* Co8Au (I4/mmm): r2SCAN transverse speed of sound in a polycrystal 2.906 km/s, elastic Debye temperature 427.5 K
* chalcopyrite AgGaSe2, Ir incorporated on the Ag sublattice (IrAg), 1 out of 8: HSE06 (remark: doubtful) net spin moment of the cell 2 μB, largest spin moment on one atom 1.277 μB
* Rb2PoBr6(111) surface (Fm-3m), film 18.7 angstroms in thickness: HSE06 surface energy 0.04 J/m2
* Cu2PtC6N8H6 (P-3m1), Zn substituting for Cu, 1 in 6: HSE06+D3(BJ) theoretical widest gap near the Fermi level 2.617 eV, net spin moment of the cell 1 μB, largest spin moment on one atom 0.139 μB
* Si2CGe (Fmm2), (100) surface, 7.0 Å film: TM theoretical band gap 0.73 eV
* Cd5Sn3Se8 (R-3m): r2SCAN lattice constant a 8.236 Å, lattice constant c 20.07 Å
* CsKPdH4 (I-4m2), (100) surface, 12.1 Å film: PBEsol surface energy 0.14 J/m2
* MnS2O6F2 (P-3), 2D sheet, 3 monolayers: LDA+U cleavage energy 0.29 J/m2
* Li3VS3Se (R3m): LDA (remark: doubtful) hole mass (harmonic mean over directions) 1.666 m_e
* CaTiIr2Ge (I-4m2), (100) surface, 6.0 Å film: r2SCAN surface energy 1.45 J/m2
* TiTaSi, (100) surface slab, around 11 Å in thickness, indices relative to the ordered structure's axes: HSE06 work function 4.07 eV
* BaLaFeO4 (I4mm), neutral Ba interstitial, 35-atom cell: PBEsol density of states within about 0.4 eV of the Fermi level 0.283 states/eV per atom, spin polarisation near the Fermi level -56.67 %, net spin moment of the cell 16.32 μB, largest spin moment on one atom 2.737 μB
* MgV5Ru6, (001) surface slab, thickness ≈ 13 Å, indexed as {110} in the underlying cubic cell, Fe substituted for the outermost Ru: AM05 (remark: doubtful) density of states within about 0.2 eV of the Fermi level 0.839 states/eV per atom, spin polarisation near the Fermi level -19.72 %, largest spin moment on one atom 1.605 μB
* Cs2CaCdI6(10-10) surface (P-3m1), film 14.3 angstroms in thickness: PBEsol electron affinity 3.02 eV
* KAuO2(100) surface (Cmcm), film 4.3 angstroms in thickness: PBEsol theoretical smallest direct gap 1.947 eV
* CrAl4(110) surface (I4/m), film 9.1 angstroms in thickness: r2SCAN net moment 0.64 μB/atom
* AgAuAl2O4 (P-6m2): PBEsol hole mass (harmonic mean over directions) 0.434 m_e, shear modulus (Hill average) 69.39 GPa, Young's modulus (Hill average) 184.7 GPa, elastic constant C11 310.1 GPa, elastic constant C12 93.09 GPa
* TiV3 (Fm-3m), neutral Ti vacancy, 32-atom cell: r2SCAN density of states within about 0.4 eV of the Fermi level 1.578 states/eV per atom
* Zr6IrSb2 (P31m), neutral Sb vacancy (VSb), periodic cell with 27 atoms: HISS density of states within about 0.4 eV of the Fermi level 0.636 states/eV per atom
* ZnSnPAs (I212121): HSE12 theoretical widest gap near the Fermi level 1.443 eV, theoretical gap between filled and empty levels 1.443 eV
* CoCu4, (0001) surface slab, thickness ≈ 10 Å, indexed as {111} in the underlying cubic cell, Ag substituted for the outermost Cu: HSE03 density of states within about 0.2 eV of the Fermi level 0.262 states/eV per atom, spin polarisation near the Fermi level -4.56 %, largest spin moment on one atom 2.111 μB
* Cd2OSe (Cmc2_1): N12 theoretical band gap 0.00 eV
* ScNiZnAl (Imm2): PBEsol bulk modulus 120 GPa
* RuCo2Al (Fm-3m), (110) surface, 8.2 Å film: HSE06 density of states within about 0.2 eV of the Fermi level 0.381 states/eV per atom, spin polarisation near the Fermi level -19.98 %, largest spin moment on one atom 2.001 μB